First-principles data

HSE06 on r2SCAN geometries gives an O atom (bonded to 2 In and 2 Zn at 1.99 to 2.22 Å) in amorphous In-Zn-O with In:Zn = 2:1 (non-defective cell, melt-quench realization 4) (remark: such values missed their lab check; a learned potential made the glass) a ¹⁷O quadrupolar coupling constant C_Q of 2.25 MHz.
HSE06 on r2SCAN geometries gives an O atom (bonded to 1 In, 1 Ga and 1 Zn at 1.80 to 2.12 Å) in non-crystalline In–Ga–Zn oxide with [In]:[Ga]:[Zn] = 10:1:1 (non-defective cell, melt-quench realization 6) (remark: such values missed their lab check; a learned potential made the glass) a ¹⁷O quadrupolar coupling constant C_Q of 5.55 MHz.
r2SCAN predicts that an O atom (bonded to 3 Ga; 3.71 Å from the defect) at an O vacancy holding one H (charge -1; as H on metal; the missing O was bonded to 1 In, 2 Ga and 1 Zn; nearest metals Zn at 2.1 Å, In at 2.2 Å, Ga at 2.2 Å, Ga at 2.8 Å and Zn at 3.1 Å) in amorphous In-Ga-Zn oxide (In:Ga:Zn = 1:4:1) (remark: such values missed their lab check; a learned potential made the glass; it may ionize in a larger cell; metals trap two of the electrons, and in HSE06 such forms are almost never as stable as charge +1) has a ¹⁷O quadrupolar coupling constant C_Q of 2.47 MHz and an EFG tensor asymmetry of 0.58.
HSE06 on r2SCAN geometries predicts that an O atom (bonded to 1 In, 1 Ga and 1 Zn; 2.98 Å from the defect) at interstitial H (charge -1; as H on metal; nearest metals Zn at 1.7 Å, In at 2.0 Å, In at 2.8 Å, Zn at 3.1 Å and Ga at 3.4 Å) in non-crystalline In–Ga–Zn oxide with [In]:[Ga]:[Zn] = 1:1:2 (remark: such values missed their lab check; a learned potential made the glass; usually not the lowest form at this charge) has a ¹⁷O quadrupolar coupling constant C_Q of 5.65 MHz.
r2SCAN gives an O atom (bonded to 4 Ga at 1.86 to 2.07 Å) in amorphous In-Ga-O with In:Ga = 1:5 (non-defective cell, melt-quench realization 6) (remark: such values missed their lab check; a learned potential made the glass) a ¹⁷O quadrupolar coupling constant C_Q of -2.63 MHz and an EFG tensor asymmetry of 0.14.
HSE06 on r2SCAN geometries predicts that an O atom (bonded to 1 In and 2 Ga; 3.93 Å from the defect) at an O vacancy holding two H (charge +2; as one H on metal and a hydroxyl; the missing O was bonded to 2 In and 1 Ga; nearest metals Ga at 1.9 Å, In at 2.2 Å, In at 2.2 Å, In at 3.4 Å and In at 3.7 Å) in amorphous In-Ga-O with In:Ga = 2:1 (remark: such values missed their lab check; a learned potential made the glass) has a ¹⁷O quadrupolar coupling constant C_Q of 6.40 MHz.
r2SCAN predicts that an O atom (bonded to 1 In and 2 Ga at 1.87 to 2.05 Å) in amorphous In-Ga-O with In:Ga = 1:2 (non-defective cell, melt-quench realization 5) (remark: such values missed their lab check; a learned potential made the glass) has a ¹⁷O quadrupolar coupling constant C_Q of 4.05 MHz and an EFG tensor asymmetry of 0.61.
HSE06 on r2SCAN geometries predicts that an O atom (bonded to 1 In, 1 Ga and 1 Zn; 3.80 Å from the defect) at an O vacancy with one H 2.6 Å away (charge -1; as H on metal; the missing O was bonded to 3 In and 1 Zn; the metals nearest to the vacant site are In at 1.8 Å, Zn at 2.3 Å, In at 2.3 Å, In at 2.6 Å and Zn at 2.8 Å) in non-crystalline In–Ga–Zn oxide with [In]:[Ga]:[Zn] = 2:1:3 (remark: such values missed their lab check; a learned potential made the glass; it may ionize in a larger cell; metals trap two of the electrons, and in HSE06 such forms are almost never as stable as charge +1) has a ¹⁷O quadrupolar coupling constant C_Q of -5.86 MHz.
LAK on r2SCAN geometries gives an O atom (bonded to 2 Ga and 1 Zn; 3.37 Å from the defect) at an O vacancy holding two H (charge 0; as two H on metals; the missing O was bonded to 2 Ga and 1 Zn; nearest metals Ga at 1.8 Å, Zn at 2.0 Å, Zn at 3.0 Å, Zn at 3.1 Å and Ga at 3.2 Å) in amorphous Ga-Zn-O with Ga:Zn = 1:1 (remark: such values missed their lab check; a learned potential made the glass; includes a lasting rearrangement of the glass; the sign means little, as η is near 1) a ¹⁷O quadrupolar coupling constant C_Q of 3.72 MHz.
r2SCAN gives an O atom (bonded to 3 Ga at 1.83 to 2.16 Å) in a-Ga2O3 (non-defective cell, melt-quench realization 6) (remark: such values missed their lab check; a learned potential made the glass) a ¹⁷O quadrupolar coupling constant C_Q of 4.46 MHz and an EFG tensor asymmetry of 0.44.
r2SCAN predicts that an O atom (bonded to 2 In and 2 Zn; 3.88 Å from the defect) at an O vacancy holding one H (charge -1; as H on metal; the missing O was bonded to 2 In and 2 Zn; nearest metals In at 1.6 Å, In at 2.0 Å, Zn at 2.1 Å, Zn at 3.2 Å and Zn at 3.5 Å) in non-crystalline In–Ga–Zn oxide with [In]:[Ga]:[Zn] = 5:1:3 (remark: such values missed their lab check; a learned potential made the glass; metals trap two of the electrons, and in HSE06 such forms are almost never as stable as charge +1; the sign means little, as η is near 1) has a ¹⁷O quadrupolar coupling constant C_Q of -1.76 MHz and an EFG tensor asymmetry of 0.98.
HSE06 on r2SCAN geometries predicts that an O atom (bonded to 1 In, 1 Ga and 1 Zn at 1.92 to 2.05 Å) in amorphous In-Ga-Zn oxide (In:Ga:Zn = 1:3:2) (defect-free, quenched sample 8) (remark: such values missed their lab check; a learned potential made the glass) has a ¹⁷O quadrupolar coupling constant C_Q of 3.73 MHz.
r2SCAN gives an O atom (bonded to 2 Ga and 2 Zn; to 2 Ga and 1 Zn without the defect; 3.51 Å from the defect) at an O vacancy holding one H (charge +1; as H on metal; the missing O was bonded to 3 Ga; nearest metals Ga at 1.8 Å, Ga at 1.8 Å, Ga at 2.0 Å, Zn at 2.9 Å and Ga at 3.0 Å) in amorphous Ga-Zn-O with Ga:Zn = 5:1 (remark: such values missed their lab check; a learned potential made the glass) a ¹⁷O quadrupolar coupling constant C_Q of 4.03 MHz and an EFG tensor asymmetry of 0.57.
HSE06 on r2SCAN geometries predicts that an O atom (bonded to 4 Zn; 3.09 Å from the defect) at an O vacancy holding one H (charge -1; as H on metal; the missing O was bonded to 2 In and 2 Zn; nearest metals Zn at 1.8 Å, Zn at 2.0 Å, In at 2.3 Å, In at 2.7 Å and Zn at 3.4 Å) in amorphous In-Zn oxide (In:Zn = 1:5) (remark: such values missed their lab check; a learned potential made the glass; it may ionize in a larger cell; metals trap two of the electrons, and in HSE06 such forms are almost never as stable as charge +1) has a ¹⁷O quadrupolar coupling constant C_Q of -1.55 MHz.
r2SCAN gives an O atom (bonded to 1 In, 2 Ga and 1 Zn; to 1 In and 2 Ga without the defect; 1.97 Å from the defect) at an O vacancy with one H 3.9 Å away (charge -1; as H on metal; the missing O was bonded to 1 In and 2 Ga; the metals nearest to the vacant site are In at 1.4 Å, Ga at 1.7 Å, Zn at 2.2 Å, Ga at 2.8 Å and Zn at 3.6 Å) in non-crystalline In–Ga–Zn oxide with [In]:[Ga]:[Zn] = 1:2:1 (remark: such values missed their lab check; a learned potential made the glass; metals trap two of the electrons, and in HSE06 such forms are almost never as stable as charge +1) a ¹⁷O quadrupolar coupling constant C_Q of 3.57 MHz and an EFG tensor asymmetry of 0.33.
HSE06 on r2SCAN geometries gives an O atom (bonded to 4 Zn; 3.82 Å from the defect) at an O vacancy with one H 2.5 Å away (charge -1; as H on metal; the missing O was bonded to 1 In and 3 Zn; the metals nearest to the vacant site are In at 1.6 Å, Zn at 1.8 Å, Zn at 1.8 Å, Zn at 2.1 Å and In at 3.4 Å) in amorphous In-Zn oxide (In:Zn = 1:2) (remark: such values missed their lab check; a learned potential made the glass; it may ionize in a larger cell; metals trap two of the electrons, and in HSE06 such forms are almost never as stable as charge +1) a ¹⁷O quadrupolar coupling constant C_Q of 2.83 MHz.
r2SCAN predicts that an O atom (bonded to 2 In and 1 Ga at 1.80 to 2.26 Å) in amorphous In-Ga-Zn oxide (In:Ga:Zn = 3:2:1) (defect-free, quenched sample 6) (remark: such values missed their lab check; a learned potential made the glass) has a ¹⁷O quadrupolar coupling constant C_Q of 5.33 MHz and an EFG tensor asymmetry of 0.58.
HSE06 on r2SCAN geometries gives an O atom (bonded to 1 Ga and 2 Zn; 3.04 Å from the defect) at interstitial H (charge -1; as H on metal; nearest metals Zn at 1.6 Å, Zn at 1.7 Å, Zn at 2.5 Å, Zn at 3.0 Å and Ga at 3.0 Å) in amorphous Ga-Zn-O with Ga:Zn = 1:5 (remark: such values missed their lab check; a learned potential made the glass; usually not the lowest form at this charge; includes a lasting rearrangement of the glass) a ¹⁷O quadrupolar coupling constant C_Q of 4.53 MHz.
HSE06 on r2SCAN geometries predicts that an O atom (bonded to 2 Ga and 2 Zn at 1.89 to 2.49 Å) in amorphous Ga-Zn-O with Ga:Zn = 2:1 (non-defective cell, melt-quench realization 7) (remark: such values missed their lab check; a learned potential made the glass) has a ¹⁷O quadrupolar coupling constant C_Q of 3.76 MHz.
HSE06 on r2SCAN geometries gives an O atom (bonded to 1 Ga and 2 Zn; 3.09 Å from the defect) at an O vacancy holding one H (charge -1; as H on metal; the missing O was bonded to 3 In and 1 Ga; nearest metals In at 2.2 Å, In at 2.6 Å, Ga at 2.7 Å, In at 2.8 Å and In at 3.3 Å) in amorphous In-Ga-Zn oxide (In:Ga:Zn = 5:1:6) (remark: such values missed their lab check; a learned potential made the glass; it may ionize in a larger cell; metals trap two of the electrons, and in HSE06 such forms are almost never as stable as charge +1) a ¹⁷O quadrupolar coupling constant C_Q of 6.13 MHz.
HSE06 on r2SCAN geometries gives an O atom (bonded to 2 In, 1 Ga and 1 Zn; 2.55 Å from the defect) at an O vacancy holding one H (charge -1; as H on metal; the missing O was bonded to 1 In and 2 Ga; nearest metals Ga at 1.6 Å, In at 1.7 Å, Ga at 2.1 Å, In at 3.5 Å and In at 3.6 Å) in amorphous In-Ga-Zn oxide (In:Ga:Zn = 4:1:1) (remark: such values missed their lab check; a learned potential made the glass; it may ionize in a larger cell; metals trap two of the electrons, and in HSE06 such forms are almost never as stable as charge +1) a ¹⁷O quadrupolar coupling constant C_Q of 1.97 MHz.
HSE06 on r2SCAN geometries predicts that an O atom (neighbours Ga at 1.85 Å (which has 4 O), In at 2.09 Å (5 O), In at 2.17 Å (5 O); 2.74 Å from the defect) at an O vacancy with one H 3.4 Å away (charge -1; as H on metal; the missing O was bonded to 2 In, 1 Ga and 1 Zn; the metals nearest to the vacant site are In at 1.5 Å, In at 1.8 Å, In at 2.6 Å, In at 2.8 Å and Ga at 3.4 Å) in non-crystalline In–Ga–Zn oxide with [In]:[Ga]:[Zn] = 2:3:1 (remark: such values missed their lab check; a learned potential made the glass; metals trap two of the electrons, and in HSE06 such forms are almost never as stable as charge +1) has a ¹⁷O quadrupolar coupling constant C_Q of 6.02 MHz and an EFG tensor asymmetry of 0.23.
HSE06 on r2SCAN geometries predicts that an O atom (bonded to 2 In and 1 Ga; 1.66 Å from the defect) at interstitial H (charge +1; as a hydroxyl; nearest metals In at 2.4 Å, Ga at 2.4 Å, Ga at 2.5 Å, In at 2.6 Å and In at 3.8 Å) in amorphous In-Ga-O with In:Ga = 1:1 (remark: such values missed their lab check; a learned potential made the glass; the sign means little, as η is near 1) has a ¹⁷O quadrupolar coupling constant C_Q of -4.12 MHz.
r2SCAN gives an O atom (bonded to 1 Ga and 2 Zn; 2.59 Å from the defect) at an O vacancy holding one H (charge -1; as H on metal; the missing O was bonded to 1 In and 2 Zn; nearest metals Zn at 1.6 Å, Zn at 1.8 Å, In at 1.8 Å, Zn at 2.8 Å and In at 2.9 Å) in amorphous In-Ga-Zn oxide (In:Ga:Zn = 1:1:4) (remark: such values missed their lab check; a learned potential made the glass; metals trap two of the electrons, and in HSE06 such forms are almost never as stable as charge +1) a ¹⁷O quadrupolar coupling constant C_Q of 4.21 MHz and an EFG tensor asymmetry of 0.48.
HSE06 on r2SCAN geometries predicts that an O atom (bonded to 1 In and 3 Zn; 2.96 Å from the defect) at an O vacancy holding one H (charge -1; as H on metal; the missing O was bonded to 3 In; nearest metals In at 2.1 Å, In at 2.2 Å, In at 2.3 Å, Zn at 3.1 Å and Zn at 3.2 Å) in amorphous In-Zn-O with In:Zn = 1:1 (remark: such values missed their lab check; a learned potential made the glass; it may ionize in a larger cell; metals trap two of the electrons, and in HSE06 such forms are almost never as stable as charge +1) has a ¹⁷O quadrupolar coupling constant C_Q of -1.54 MHz.
HSE06 on r2SCAN geometries gives an O atom (bonded to 2 In and 2 Zn; 3.18 Å from the defect) at an O vacancy with one H 3.4 Å away (charge -1; as H on metal; the missing O was bonded to 3 In and 1 Zn; the metals nearest to the vacant site are In at 1.7 Å, Zn at 2.0 Å, Zn at 2.2 Å, Zn at 2.7 Å and Zn at 3.0 Å) in amorphous In-Zn oxide (In:Zn = 1:3) (remark: such values missed their lab check; a learned potential made the glass; it may ionize in a larger cell; metals trap two of the electrons, and in HSE06 such forms are almost never as stable as charge +1) a ¹⁷O quadrupolar coupling constant C_Q of 3.13 MHz.
HSE06 on r2SCAN geometries predicts that an O atom (bonded to 2 In and 1 Ga at 1.82 to 2.08 Å) in amorphous In-Ga-O with In:Ga = 3:1 (non-defective cell, melt-quench realization 7) (remark: such values missed their lab check; a learned potential made the glass) has a ¹⁷O quadrupolar coupling constant C_Q of 5.92 MHz.
LAK on r2SCAN geometries gives an O atom (bonded to 3 In and 2 Zn; 2.85 Å from the defect) at interstitial H (charge -1; as H on metal; nearest metals In at 1.8 Å, In at 1.9 Å, Zn at 2.2 Å, Zn at 3.5 Å and In at 3.5 Å) in amorphous In-Zn-O with In:Zn = 5:1 (remark: such values missed their lab check; a learned potential made the glass; usually not the lowest form at this charge) a ¹⁷O quadrupolar coupling constant C_Q of 1.30 MHz.
LAK on r2SCAN geometries gives an O atom (bonded to 2 In, 1 Ga and 1 Zn; 3.41 Å from the defect) at interstitial H (charge -1; as H on metal; nearest metals In at 1.8 Å, In at 1.9 Å, In at 3.1 Å, In at 3.3 Å and Ga at 3.4 Å) in non-crystalline In–Ga–Zn oxide with [In]:[Ga]:[Zn] = 3:1:1 (remark: such values missed their lab check; a learned potential made the glass; usually not the lowest form at this charge) a ¹⁷O quadrupolar coupling constant C_Q of -2.12 MHz.
r2SCAN gives an O atom (neighbours Ga at 1.92 Å (which has 4 O), Zn at 2.16 Å (4 O), In at 2.16 Å (6 O), In at 2.23 Å (5 O); 1.53 Å from the defect) at an O vacancy (charge +2; the missing O was bonded to 1 In and 2 Ga; nearest metals Ga at 2.0 Å, In at 2.1 Å, In at 2.8 Å, Ga at 3.0 Å and Ga at 3.1 Å) in amorphous phase of InGaZnO4 (270 K/ps quench) (remark: such values missed their lab check; a learned potential made the glass) a ¹⁷O quadrupolar coupling constant C_Q of 1.76 MHz and an EFG tensor asymmetry of 0.20.